Computed values

r²SCAN predicts that a Co interstitial defect in ordered Hf0.5Zr0.5O2 (Cmmm, no. 65) has a Bader charge of the Co atom (defect charge +4) of 1.61 e, a Bader charge of the Co atom (defect charge +3) of 1.40 e, a Bader charge of the Co atom (defect charge +1) of 0.84 e and a Bader charge of the Co atom (defect charge -1) of 0.07 e.

r²SCAN+rVV10 predicts that the added Co atom (originally bonded to 4 Cl) carrying 1 NMe2 (the surface has 1 Cl fewer) on CoCl2(10-14) slab with one more CoCl2 unit (in-plane supercell area: 1.49 nm2) has a Bader charge of the Co atom of 1.05 e, a total Bader charge of the ligands of -0.39 e, an outward displacement of the Co atom of 0.16 Å, a length of the Co atom's shortest bond to the surface of 2.20 Å and a number of the Co atom's remaining bonds to the surface of 3.